Simulation summary

HSE06 gives the point defect Li_Si⁰ in In2 Li2 S6 Si1 in Cc (cell size N_atoms = 44) an average outward breathing displacement of the defect's nearest neighbours of 0.160 Å and a maximum change in position of a host atom of 1.419 Å. r2SCAN gives the point defect V_As⁰ (9-fold site) in ordered Hf₀.₅Zr₀.₅GeAs in P4mm (vs. pure elements, 24 atoms/cell) an E_form of 2.3 eV. PBEsol gives As4 Ru6 Y1 in P6̄m2 (remark: doubtful: the average over energy may be far from the value at the Fermi level itself, and can even change the other way) an electronic density of states near the Fermi level (within about 0.4 eV) of 0.548 states/eV per atom. r2SCAN predicts that Ca1 Mg1 Sb2 (100) in Pmmn (4.4 Å thick film) has an average nearest-neighbor distance ⟨dNN⟩ of 2.892 Å, a film thickness (nucleus to nucleus) of 3.467 Å and a shortest nearest-neighbor distance of 2.759 Å. PBE0 predicts that Au1 Cu1 I6 Rb2 in I4/mmm has a theoretical bandgap of 2.1 eV. PBEsol predicts that Ba1 Mg1 O8 S1 Se1 in R3 has a bulk modulus B of 53 GPa. OFR2 predicts that a (110)-oriented slab of Mn1 Ta1 Ti1 (about 11 Å thick, with hafnium in place of the outermost manganese) has a theoretical bandgap of 0.0 eV. HSE06 predicts that the (100) surface of Y3GeTe2 in Immm (8.4 Å film) has a workfunction of 3.3 eV.